Simulation summary

Na substituting for Sb in Cu3SbS4 (space group Pmn21) (1 in 4) was studied in r2SCAN, where its unit cell dimension a equals 7.558 angstrom, its lattice parameter b equals 6.526 angstrom, its c-axis length equals 6.262 angstrom, its average bond length at the dopant site (4 nearest neighbors) equals 2.705 angstrom and its change in average atomic volume equals -0.232 %.
Within r2SCAN, Ca2Pd6Sn (space group P-3) is found to have a unit cell dimension a of 5.725 angstrom and a c-axis length of 6.009 angstrom.
Within PBEsol, MgAuZn2 (space group I4/mmm) is found to have a bulk modulus B_0 of 96 GPa.
Within HISS, a (100)-oriented surface of Au6Ag2Zn3 (space group C2/m) (13.9 Å film) is found to have an electronic density of states near the Fermi level (within about 0.2 eV) of 0.259 states/eV per atom.
Within r2SCAN, a (110)-oriented surface of ordered NbW0.5Mo0.5 (space group F-43m) (4.5 Å film) is found to have an avg. NN distance r_NN of 2.602 angstrom, a height difference between the highest and lowest nuclei in the film of 2.424 angstrom and a shortest nearest-neighbor distance of 2.547 angstrom.
PdAu3Cu2Sn8 (space group Pm) was studied in r2SCAN, where its electronic density of states near the Fermi level (within about 0.4 eV) equals 0.358 states/eV per atom and its mixing energy relative to Pd2CuSn4 and Au2CuSn4 in the R-3m structure equals -2.630 meV/atom.
ruthenium monoboride (RuB) (space group Immm) was studied in HSE06, where its electronic density of states near the Fermi level (within about 0.2 eV) equals 0.235 states/eV per atom and its Fermi-surface average of v_F equals 7.855 10⁵ m/s.
A Bi_Ni center in HNiOF (space group R3m) (1 in 7) was studied in PBEsol+DMFT, where its largest persistent d-electron local moment in the paramagnet equals 1.918 μ_B and its max. instantaneous d moment equals 1.940 μ_B.